Computed values

Calculations on ScYInGa (No. 99) (cell parameters taken from LaYInGa) with r2SCAN meta-GGA yield a resistivity–mean free path product in the basal plane of 15.37 10⁻¹⁶ Ω m² and a ρ × λ parallel to the c axis of 16.99 10⁻¹⁶ Ω m².